LAK on r²SCAN geometries gives an O atom (bonded to 2 In and 1 Zn; 4.00 Å from the defect) at interstitial H (charge -1; as a hydroxyl; nearest metals Zn at 2.5 Å, In at 2.7 Å, In at 2.7 Å, Ga at 2.9 Å and Ga at 3.6 Å) in low-density non-crystalline InGaZnO$_{4}$ (mass density 4.75 g/cm³) (remark: such values missed their lab check; a learned potential made the glass; it may ionize in a larger cell; metals trap two of the electrons, and in HSE06 such forms are almost never as stable as charge +1) a C_Q(¹⁷O) of 3.74 MHz.

HISS gives a $\mathrm{Pd_{Si}}$ center in α-quartz silica (P3$_{2}$21, trigonal) (N↑ − N↓ equivalent to 2 μB at q = 0 and 1 μB at q = -1, higher-lying local minimum at q = -1) (remark: the spin is unsure; a lower state was found; from an extrapolated curve; such barriers missed their lab check, and real ones can be far lower) an E$_{b}$,p (classical, CC diagram, q = -1 before capture) of 1.26 eV.